Simulation summary

Q: What does r²SCAN with independent particles and HSE06's gap, where absorption reaches 1 per μm give for NaAgCdSe<sub>2</sub> (P3m1, No. 156) (gap: HSE06, wavelength: 589, thickness: 500)?
A: The photon energy at which absorption reaches 1 per μm is 0.77 eV.